Simulation summary

Cu<sub>2</sub>SO (Fmmm) / DFT-r2SCAN (remark: doubtful: the cell and its end members may not have kept one structure) / energy of mixing from CuO and CuS in the P42/mmc structure 104.8 meV/atom